| Crystal | System | Method | Remark | Total in-plane IR intensity per cell (both components added) [km/mol] |
|---|---|---|---|---|
| clean α-quartz SiO2(0001), its surface capped by siloxane (Si-O-Si) bridges | band of the Si-O stretch of O bonded to Hf and Si (one mode per cell) at the reacting site after the step HfCl4 → HfCl3* + Cl*, in-plane cell area of 1.4 nm² | DFT-PBEsol | not checked against measurements; the product may have lower forms; rough, from few k-points | 180 |